DFT results

| formula | system | theory | remark | result |
|---|---|---|---|---|
| α-cristobalite SiO₂(101) (Si-H coverage 4.9 nm⁻²) | reaction aniline → NHPh* + H* (by N-H scission, opening one of the surface's Si-O bonds), 1.63 nm² surface unit cell | ωB97M-V//r2SCAN+rVV10 | not checked against measurements | energy of the adsorbed products relative to the separated reactants 0.89 eV |
| Ru (0001), bare | reaction MoCl5 → MoCl4* + Cl* at a full inhibitor layer of aniline (bound by aniline → C6H6N* + ½ H2; 1.9 per nm²), 1.57 nm² surface unit cell | r2SCAN+rVV10 | not checked against measurements; other bonds change too; the inhibitors move aside, over an unknown barrier | energy of the adsorbed products relative to the separated reactants -5.13 eV |
| dissociation of adsorbed CH₃CCH₂ into adsorbed CH₃CCH and adsorbed H on the Si-terminated (021) surface of C49-TiSi₂ (indexed with a < c < b) | - | optB88-vdW//rev-vdW-DF2 | not checked against measurements | reaction energy at infinite separation of the adsorbed species -0.01 eV |
| Mo(110) with 0.9 I per nm² on its terrace | etch step *Mo + *I → MoI(g) (the Mo is an adatom, and takes I from the terrace), 1.12 nm² cell | rev-vdW-DF2//r2SCAN+rVV10 | not checked against measurements; the open-shell product is less sure | reaction energy to the separated products 6.47 eV; E_des of the gaseous product 6.33 eV |
| Si(100)-2×1:H, with a single H on every dimer atom | reaction Mo(MeCp)(CO)2(NO) → Mo(MeCp)(CO)(NO)* + CO (Mo(MeCp)(CO)2(NO) = dicarbonyl(methylcyclopentadienyl)(nitrosyl)molybdenum), 1.18 nm² surface unit cell | ωB97M-V//r2SCAN+rVV10 | not checked against measurements | energy of the adsorbed products relative to the separated reactants -0.13 eV; net reaction energy with reactants and products at infinite separation 0.01 eV; by-product desorption energy 0.14 eV |
| amorphous Ta2O5 with 4.7 OH per nm² | reaction [C2H5O]* + Hf(NMe2)4 → NMe2* + [C2H5O]Hf(NMe2)3 (Hf(NMe2)4 = tetrakis(dimethylamido)hafnium) at a full inhibitor layer of ethanol (bound by EtOH + OH* → C2H5O* + H2O; 4.7 per nm²), 1.27 nm² cell | r2SCAN+rVV10 | not checked against measurements; in the adsorbed product the ligand only bridges to the surface; one patch of a glass that a learned potential made; the slab has a lower form | energy of the adsorbed products relative to the separated reactants -1.43 eV |
| AlN(0001) fully covered by NH₂ and NH₃ in a 3:1 ratio, one per top Al site | reaction N-H* + Mo(NMe2)4 → N-Mo(NMe2)3* + HNMe2 (Mo(NMe2)4 = tetrakis(dimethylamido)molybdenum), 1.00 nm² surface unit cell | optB88-vdW//r2SCAN+rVV10 | not checked against measurements; a structure isn't fully relaxed; its electronic state is in doubt; the polar slab has an unscreened field | energy of the adsorbed products relative to the separated reactants -0.82 eV; by-product desorption energy 0.51 eV |
| the reaction SiH4* → SiH3* + H* on Rh(111) precovered with 1.9 acac per nm² | 1.57 nm² cell, acac: acetylacetonate | r2SCAN+rVV10//rev-vdW-DF2 | not checked against measurements; an adsorbed state may be short-lived; it may split as it lands; the slab's lower magnetic state isn't used | reaction energy at infinite separation of the adsorbed species -2.33 eV |
| W (110), bare | reaction SiH2(NEt2)2 → SiH2(NEt2)* + NEt2* (SiH2(NEt2)2 = bis(diethylamino)silane), 1.13 nm² surface unit cell | RPBE//r2SCAN+rVV10 | not checked against measurements | energy of the adsorbed products relative to the separated reactants -1.25 eV |
| non-crystalline HfO₂ with 6.7 surface OH groups per square nanometer | reaction [C4H9S]* + Hf(OtBu)4 → OtBu* + [C4H9S]Hf(OtBu)3 (Hf(OtBu)4 = tetrakis(tert-butoxo)hafnium) at a full inhibitor layer of butanethiol (bound by BuSH + OH* → C4H9S* + H2O; 3.3 per nm²), less one molecule per cell,, 1.19 nm² surface unit cell | rev-vdW-DF2//r2SCAN+rVV10 | not checked against measurements; in the adsorbed product the ligand only bridges to the surface; one patch of a glass that a learned potential made | energy of the adsorbed products relative to the separated reactants 0.30 eV |
| IrCl(CO)₂* → IrCl(CO)* + CO* on Ir(111) | - | RPBE//rev-vdW-DF2 | this method puts whole depositions too far uphill | reaction energy at infinite separation of the adsorbed species -0.35 eV |
| the reaction CH3CH(CH3)NC(CH3)NC(CH3)CH3* + O* → CH3CH(CH3)NC(CH3)NC(CH2)CH3* + OH* on Cu(111) | - | optB88-vdW//rev-vdW-DF2 | not checked against measurements | reaction energy at infinite separation of the adsorbed species -0.70 eV |